Simulation summary

compound, case, functional, remark, ΔE relative to the polar Pca2_1 film [meV per formula unit]
"Pca2₁ ZrO2 with 12.5% Ga on cation sites, compensated by vacancies on 3.12% of O sites", "clamped to the polar phase's (001) plane at 0% biaxial strain, in its own lowest orientation, one quasi-random Zr28Ga4O62 cell", r2SCAN+rVV10, not checked against measurements; the polar phase is strongly distorted; the best-oriented polar phase is strongly distorted, 0.0
"P21/c ZrO2 with 6.25% of the cations replaced by Nd, charge-balanced by O vacancies at 1.56% site concentration", "clamped to the polar phase's (001) plane at -2% biaxial strain, in its own lowest orientation, one quasi-random Zr30Nd2O63 cell", HSE06 on r2SCAN+rVV10 geometries, not checked against measurements, -24.8